## wurtzite GaN [P63mc, #186], N-site P complexed with Ga-site Sc, net spin 1 μB at charge +1 and 0 μB at charge 0
DD-r2SCAN results
remark: the pair isn't bound at some charges; from an extrapolated curve; such values missed their lab check
energy released on relaxing charge state +1 from the equilibrium geometry of charge state 0 to its own: 0.47 eV
Huang–Rhys factor in charge state +1, starting from the geometry of charge state 0: 11

## wurtzite ZnO, O-site P, net spin 1 μB at charge +6 and 0 μB at charge +5
r2SCAN meta-GGA results
remark: it has rearranged away from the named sites; the same atoms are lower as another defect; an unsure charge correction; one charge would lose its carrier to a band; such values missed their lab check
energy released on relaxing charge state +5 from the equilibrium geometry of charge state +6 to its own: 0.86 eV

## β-Ga2O3 [C2/m], Cd on Ga's site, on the Ga site with 6 O neighbours at a mean 2.00 Å, net spin 1 μB at charge 0 and 0 μB at charge -1
HISS results
remark: such values missed their lab check
energy released on relaxing charge state 0 from the equilibrium geometry of charge state -1 to its own: 0.99 eV
Huang–Rhys factor in charge state 0, starting from the geometry of charge state -1: 27
effective phonon energy at charge 0, 0/-1 configuration coordinate: 30 meV
energy released on relaxing charge state -1 from the equilibrium geometry of charge state 0 to its own: 1.35 eV
Huang–Rhys factor in charge state -1, starting from the geometry of charge state 0: 32
effective phonon energy at charge -1, 0/-1 configuration coordinate: 37 meV

## ordered Hf0.5Zr0.5O2 [Pc, #7], Hf-site Ta, net spin 0 μB at charge +1 and 1 μB at charge 0
r2SCAN meta-GGA results
remark: such values missed their lab check
energy released on relaxing charge state +1 from the equilibrium geometry of charge state 0 to its own: 0.81 eV
Huang–Rhys factor in charge state +1, starting from the geometry of charge state 0: 15
effective phonon energy at charge +1, +1/0 configuration coordinate: 46 meV
effective phonon energy at charge 0, +1/0 configuration coordinate: 42 meV

## 4H-SiC [P63mc, #186], C-site N complexed with C-site O, on the hexagonal site of C and the quasi-cubic site of C, net spin 1 μB at charge 0 and 0 μB at charge -1, in a metastable form at charge -1
HISS results
remark: one charge is never the lowest (negative U); such values missed their lab check
energy released on relaxing charge state 0 from the equilibrium geometry of charge state -1 to its own: 0.98 eV
Huang–Rhys factor in charge state 0, starting from the geometry of charge state -1: 25
effective phonon energy at charge 0, 0/-1 configuration coordinate: 37 meV
energy released on relaxing charge state -1 from the equilibrium geometry of charge state 0 to its own: 0.56 eV
Huang–Rhys factor in charge state -1, starting from the geometry of charge state 0: 15
effective phonon energy at charge -1, 0/-1 configuration coordinate: 33 meV

## alpha-Al2O3 [R-3c], Ga on Al's site next to interstitial H, net spin 0 μB at charge -1 and 1 μB at charge -2
DD-r2SCAN results
remark: from an extrapolated curve; such values missed their lab check
energy released on relaxing charge state -2 from the equilibrium geometry of charge state -1 to its own: 1.93 eV
Huang–Rhys factor in charge state -2, starting from the geometry of charge state -1: 37

## m-HfO2, Hf-site Si complexed with Hf-site W, net spin 1 μB at charge -1 and 2 μB at charge -2, in a metastable form at charge -2
HISS results
remark: may be a broken-symmetry spin state; such values missed their lab check
energy released on relaxing charge state -1 from the equilibrium geometry of charge state -2 to its own: 1.33 eV
Huang–Rhys factor in charge state -1, starting from the geometry of charge state -2: 24
effective phonon energy at charge -1, -1/-2 configuration coordinate: 50 meV
energy released on relaxing charge state -2 from the equilibrium geometry of charge state -1 to its own: 1.16 eV
Huang–Rhys factor in charge state -2, starting from the geometry of charge state -1: 23
effective phonon energy at charge -2, -1/-2 configuration coordinate: 46 meV

## α-quartz SiO2 [P3221, #154], Si vacancy complexed with H at an interstitial site, net spin 2 μB at charge +1 and 1 μB at charge 0
HSE06 hybrid DFT results
remark: such values missed their lab check
energy released on relaxing charge state 0 from the equilibrium geometry of charge state +1 to its own: 4.24 eV